Q: What does MS2 give for Sr2AlVO6 (space group Fm-3m)?
A: The cell volume per atom is 11 A^3/atom.

Task: estimate the r2SCAN result for LiZr3 (space group Pmmn).
Answer: ρ 5.416 g/cm3, average distance from each atom to its closest neighbor 2.979 Å, a 5.109 Å, b-axis lattice constant 6.177 Å, c 5.452 Å and mean bond length between the Li site and its 12 nearest neighbours 3.126 Å